HfPt<sub>2</sub>O<sub>6</sub> in P-31m, trigonal by HSE06 => calculated largest energy gap near the Fermi level 3.319 eV, calculated energy gap between occupied and unoccupied states 3.319 eV
Ba<sub>2</sub>CaSnTe<sub>4</sub> in P2/m, monoclinic, neutral Sn vacancy defect (VSn), pure-element reservoirs, 32-atom supercell by r2SCAN => E<sub>form</sub> 2.31 eV
Mg<sub>4</sub>ScRh<sub>5</sub> in P4/mmm, tetragonal by r2SCAN => heat of formation -0.61 eV/atom
Al2SiSe in I-42d by SevenNet-l3i5 (machine-learned potential) => atomic volume 24.1 A^3/atom
Y<sub>8</sub>Sb<sub>3</sub>Te<sub>4</sub> in C2/m, monoclinic, substitutional S on the Te site (STe) (site 3 of 3), substituted fraction x = 1/8 by r2SCAN => lattice parameter a 12.15 angstrom, unit-cell edge length b 12.16 angstrom, cell parameter along the c axis 8.583 angstrom, average of the 6 shortest interatomic distances from the doping site 2.817 angstrom, ΔV/V (per-atom volumes) -1.791 %
MoRhP(010) in Pnma, orthorhombic, film thickness 7.8 Å by PBEsol => work function 4.82 eV
MnAu<sub>3</sub>, film, in (0001) orientation,, around 9 angstroms thick, outermost gold swapped out for platinum by HSE06 => work function 5.05 eV
W<sub>2</sub>Al, film, in (11-20) orientation,, slab thickness ca. 13 Å, Miller indices {110} in the underlying cubic lattice, Cu substitution at the outermost Al positions by PBEsol => work function 4.89 eV
NbMo2Al8, (100) film, about 14 Å thick (on the ordered crystal's own axes) by HISS => calculated band-gap energy 0.00 eV
WTi2SiC4 in Pm, P substituting for C (next to 1 Si, 2 Ti and 1 W), 1 in 16 by HSE06 => substitutional energy 0.05 eV
Ti5Co in P63/mmc, (10-10) surface, 4.7 Å film by r2SCAN => DOS near E<sub>F</sub> (about ±0.2 eV) 1.224 states/eV per atom
LaAgSb in P63/mmc, Bi substituting for Sb, 1 in 12 by PET-MAD-S 1.6 (machine-learned potential) => substitutional energy 0.41 eV